Mo₃Ta₃B₄ (#38)
functional: r²SCAN
44 component of the elastic stiffness tensor in Voigt notation: 235 GPa
55 component of the elastic stiffness tensor in Voigt notation: 226 GPa
66 component of the elastic stiffness tensor in Voigt notation: 218 GPa

GaEu₂O₃F (#129)
functional: r²SCAN
worst-axis resistivity scaling figure of merit ρ0 × λ: 661 ×10⁻¹⁶ Ω m²
spin polarization of the current: 50 %